DFT results

1. V_As–H complex near the Al2O3/cation-terminated In0.5Ga0.5As(001) interface, 7.9 Å into the In0.5Ga0.5As from interface 1, the upper cation-terminated (001) face of In0.5Ga0.5As against Al2O3: DFT-HSE06 (remark: one site in one model; not checked against measurements) binding energy of H relative to an interstitial H 7.3 Å into the In0.5Ga0.5As, EF at the VBM of In0.5Ga0.5As (positive = bound) 0.71 eV, hydrogen binding energy (> 0 if bound) relative to the interstitial 7.3 Å within In0.5Ga0.5As, EF at mid-gap of In0.5Ga0.5As 0.98 eV, hydrogen binding energy (> 0 if bound) relative to the interstitial 7.3 Å within In0.5Ga0.5As, EF at the CBM of In0.5Ga0.5As 1.50 eV